Computed values

- Cu on Mo's site in free-standing monolayer 2H-MoS2: dielectric-dependent range-separated hybrid r2SCAN (remark: such values missed their lab check) ε(0/+) − Ev 0.60 eV, donor ionization energy (0/+) 2.16 eV, (+1/0) charge transition level relative to the vacuum level -6.06 eV, acceptor ionization energy (-/0) 1.64 eV, Ec − ε(-/0) 1.11 eV, (0/-1) charge transition level relative to the vacuum level -5.02 eV
- Mo_Te point defect in suspended monolayer 2H-MoTe2: r2SCAN+rVV10 (remark: such values missed their lab check) acceptor ionization energy (-/0) 0.85 eV, Ec − ε(-/0) 0.32 eV, (0/-1) charge transition level relative to the vacuum level -4.22 eV, ε(2-/-) − Ev 1.67 eV, Ec − ε(2-/-) -0.50 eV, (-1/-2) charge transition level relative to the vacuum level -3.40 eV
- baddeleyite (ZrO2), rhodium at the zirconium position (Rh_Zr), spin state with total moment 1 μB for defect charge -4 and 0 μB for defect charge -5, metastable form of the defect at charge -4: r²SCAN (remark: one charge is never the lowest (negative U); it has rearranged away from the named sites; this method missed its lab check) ε(5-/4-) − Ev 3.68 eV, Ec − ε(5-/4-) 0.47 eV
- alpha-Si3N4 in P31c, As on N's site, on the 6c site with 3 Si neighbours at a mean 1.73 Å: DD-RSH-CAM ε(+/2+) − Ev 1.58 eV, Ec − ε(+/2+) 5.67 eV, ε(0/+) − Ev 1.90 eV, donor ionization energy (0/+) 5.35 eV, ε(2-/0) − Ev 5.60 eV, Ec − ε(2-/0) 1.65 eV
- Sb adatom on a freestanding 1T-phase SnSe2 monolayer: HSE06 (remark: depends on the cell's size; the carrier is lower when delocalised; such values missed their lab check) acceptor ionization energy (-/0) 1.90 eV, Ec − ε(-/0) -0.38 eV, (0/-1) charge transition level relative to the vacuum level -4.67 eV
- an adatom of Ag on free-standing monolayer 2H-MoSe2: dielectric-dependent range-separated hybrid r2SCAN (remark: such values missed their lab check) ε(0/+) − Ev 1.15 eV, donor ionization energy (0/+) 1.28 eV, (+1/0) charge transition level relative to the vacuum level -4.83 eV, acceptor ionization energy (-/0) 2.30 eV, Ec − ε(-/0) 0.13 eV, (0/-1) charge transition level relative to the vacuum level -3.68 eV
- diamond cubic Si in Fd-3m, Y on Si's site, net spin 1 μB at charge 0 and 0 μB at charge -1: HISS (remark: this method missed its lab check) acceptor ionization energy (-/0) 0.74 eV, Ec − ε(-/0) 0.67 eV
- InGaZnO4 in P2/m, no. 10, phosphorus at the oxygen position (P_O), cations ordered, O site, first shell of 2 Ga + 2 Zn with mean distance 2.03 Å, m_tot = 0 μB at q = +1 and 1 μB at q = 0, metastable (not lowest-energy) state at q = +1: HISS (remark: one charge is never the lowest (negative U); this method missed its lab check) ε(0/+) − Ev 2.73 eV, donor ionization energy (0/+) 1.32 eV
- rock-salt MgO, magnesium monovacancy complexed with an oxygen monovacancy (V_Mg–V_O), lowest-energy configuration for each charge state: HSE06 (remark: not checked against measurements) acceptor ionization energy (-/0) 3.80 eV, pressure dependence of the (0/-1) level above EV, d(ET − EV)/dP -4 meV/GPa, rate of change with pressure of EC − ET for the (0/-1) level 68 meV/GPa
- wurtzite AlN in P63mc, no. 186, zirconium at the aluminum position complexed with a nitrogen monovacancy (Zr_Al–V_N), lowest-energy configuration for each charge state: DD-r2SCAN (remark: not checked against measurements) ε(0/+) − Ev 3.75 eV, pressure dependence of the (+1/0) level above EV, d(ET − EV)/dP 4 meV/GPa, rate of change with pressure of EC − ET for the (+1/0) level 40 meV/GPa
- interstitial Al in amorphous Si2N2O, most stable site in each amorphous cell, cell-averaged: HSE06 on r2SCAN geometries (remark: not checked against measurements; a learned potential made the glass; the guest binds to a flaw of the glass in some cells; a charge between them is left out, as it didn't stay on the guest) ε(+/3+) − Ev 1.17 eV
- zinc-blende BN, tungsten at the boron position (W_B): HSE06 (remark: spin-orbit coupling matters here, and is left out; less sure for a partly filled d or f shell; the host's gap may be too narrow) ε(+/2+) − Ev 1.21 eV, Ec − ε(+/2+) 4.58 eV, ε(0/+) − Ev 4.20 eV, donor ionization energy (0/+) 1.59 eV, acceptor ionization energy (-/0) 5.64 eV, Ec − ε(-/0) 0.15 eV
- wurtzite ZnO, interstitial arsenic atom (As_i): DD-RSH-CAM (remark: a lower state may be missing; the host's gap may be too wide; this method missed its lab check) ε(+/3+) − Ev 3.11 eV, Ec − ε(+/3+) 0.83 eV, ε(0/+) − Ev 3.14 eV, donor ionization energy (0/+) 0.80 eV
- sapphire (Al2O3), zinc at the aluminum position (Zn_Al): HSE06 (remark: a lower state may be missing; the host's gap may be too narrow; not checked against measurements) ε(0/+) − Ev 0.60 eV, donor ionization energy (0/+) 7.51 eV, acceptor ionization energy (-/0) 1.02 eV, Ec − ε(-/0) 7.09 eV
- interstitial Mo in amorphous GeSe2, most stable site in each amorphous cell, cell-averaged: r²SCAN (remark: not checked against measurements; a learned potential made the glass; the guest binds to a flaw of the glass in some cells) ε(0/+) − Ev 0.35 eV
- bixbyite In2O3 in Ia-3, no. 206, phosphorus at the oxygen position (P_O): r2SCAN with HSE06 band edges (remark: an unsure finite-size correction; the host's gap may be too narrow; this method missed its lab check) ε(3+/5+) − Ev 1.87 eV, Ec − ε(3+/5+) 0.74 eV, ε(+/3+) − Ev 2.13 eV, Ec − ε(+/3+) 0.47 eV
- cubic Y2O3, germanium at the yttrium position (Ge_Y), lowest-energy configuration for each charge state: r²SCAN (remark: its two charges lie on unlike sites or axes; not checked against measurements) ε(-/+) − Ev 2.91 eV, pressure dependence of the (+1/-1) level above EV, d(ET − EV)/dP 49 meV/GPa, rate of change with pressure of EC − ET for the (+1/-1) level -22 meV/GPa
- I adatom on a freestanding 2H-WS2 monolayer: HSE06 (remark: such values missed their lab check) ε(0/+) − Ev 0.00 eV, donor ionization energy (0/+) 2.36 eV, (+1/0) charge transition level relative to the vacuum level -6.12 eV, acceptor ionization energy (-/0) 1.67 eV, Ec − ε(-/0) 0.69 eV, (0/-1) charge transition level relative to the vacuum level -4.44 eV
- freestanding single layer of puckered SnS missing two neighboring sulfur atoms from one plane: HSE06 (remark: the same atoms are lower as another defect; an unsure charge correction; such values missed their lab check) ε(0/2+) − Ev 0.84 eV, Ec − ε(0/2+) 1.39 eV, (+2/0) charge transition level relative to the vacuum level -4.37 eV
- amorphous indium gallium zinc oxide (In:Ga:Zn = 2:3:1 in atomic ratio) with interstitial oxygen, at a site where it rests at charge 0 as a peroxide ion, with O bonded to Ga at 1.95 Å, In at 2.11 Å, and O bonded to Ga at 2.09 Å, In at 2.17 Å, In at 2.27 Å: r²SCAN (remark: a learned potential made the glass; not checked against measurements, and a related check on crystals missed; one site in one model) ε(2-/0) − Ev 0.61 eV
- beta-Ga2O3 in C2/m, no. 12, interstitial cobalt atom (Co_i): r2SCAN with HSE06 band edges (remark: a lower state may be missing; less sure for a partly filled d or f shell; an unsure finite-size correction; the host's gap may be too narrow) ε(2+/3+) − Ev 1.39 eV, Ec − ε(2+/3+) 2.80 eV
- cubic diamond (C), substitutional nickel (Ni_C), N↑ − N↓ equivalent to 2 μB at q = 0 and 3 μB at q = -1: HISS (remark: the spin is unsure; this method missed its lab check) acceptor ionization energy (-/0) 2.79 eV, Ec − ε(-/0) 3.23 eV [lab value: C (diamond, Fd-3m): defect level above the valence band 3 eV (for Ni, substitutional Ni, 0/- transition (acceptor), photo-EPR)]
- indium atom replacing silicon in a free-standing MoSi2N4 monolayer: r2SCAN+rVV10 (remark: an unsure charge correction; such values missed their lab check) ε(2-/-) − Ev 2.48 eV, Ec − ε(2-/-) -0.58 eV, (-1/-2) charge transition level relative to the vacuum level -2.99 eV
- B_S point defect in suspended monolayer 1T-HfS2: dielectric-dependent range-separated hybrid r2SCAN (remark: one charge is never the lowest in HSE06 (negative U); such values missed their lab check) ε(2-/-) − Ev 2.47 eV, Ec − ε(2-/-) 0.58 eV, (-1/-2) charge transition level relative to the vacuum level -5.02 eV
- ferroelectric LiNbO3, boron at the lithium position (B_Li): HSE06 (remark: the host's gap is unsure) ε(+/2+) − Ev 4.29 eV, Ec − ε(+/2+) 0.94 eV
- an extra Na atom in amorphous SiO2 of low density, mean over cells' lowest sites: DD-PBE0 on r2SCAN geometries (remark: not checked against measurements; the glass is a bond-switching model; charge or spin leaves the guest in some cells) ε(0/+) − Ev 9.01 eV
- 3C-SiC in F-43m, no. 216, titanium at the carbon position (Ti_C): G0W0 from r2SCAN + r2SCAN relaxation energies (remark: less sure for a partly filled d or f shell; a charge may not be stable; an unsure finite-size correction; not converged with the cell's size; not checked against measurements) ε(2+/3+) − Ev 0.23 eV
- α-quartz SiO2, sulfur at the oxygen position complexed with an oxygen monovacancy (S_O–V_O), spin state with total moment 1 μB for defect charge +1 and 0 μB for defect charge 0, metastable form of the defect at charge +1: HISS (remark: one charge is never the lowest (negative U); this method missed its lab check) ε(0/+) − Ev 2.30 eV, donor ionization energy (0/+) 6.67 eV
- Zn on Sn's site in free-standing monolayer 1T-SnS2: r2SCAN+rVV10 (remark: the same atoms are lower as another defect; one charge is never the lowest in HSE06 (negative U); an unsure charge correction; such values missed their lab check) ε(+/2+) − Ev 0.31 eV, Ec − ε(+/2+) 1.65 eV, (+2/+1) charge transition level relative to the vacuum level -6.81 eV
- adatom of S on free-standing puckered monolayer GeS: r2SCAN+rVV10 + SOC (remark: an unsure charge correction; such values missed their lab check) ε(+/2+) − Ev -0.69 eV, Ec − ε(+/2+) 2.64 eV, (+2/+1) charge transition level relative to the vacuum level -6.02 eV
- Si on Se's site in free-standing monolayer InSe: dielectric-dependent range-separated hybrid r2SCAN (remark: the defect holds the carrier little better than the perfect sheet does; such values missed their lab check) ε(+/2+) − Ev 0.34 eV, Ec − ε(+/2+) 2.84 eV, (+2/+1) charge transition level relative to the vacuum level -6.60 eV
- rhombohedral LaAlO3 in R-3c, no. 167, interstitial platinum atom (Pt_i): r2SCAN with HSE06 band edges (remark: not converged with the cell's size; a lower state may be missing; spin-orbit coupling matters here, and is left out; less sure for a partly filled d or f shell; r2SCAN misplaces the host's 4f levels; the carriers may be the host's own; a charge may not be stable; the host's gap may be too narrow) ε(2+/3+) − Ev 0.42 eV, Ec − ε(2+/3+) 4.90 eV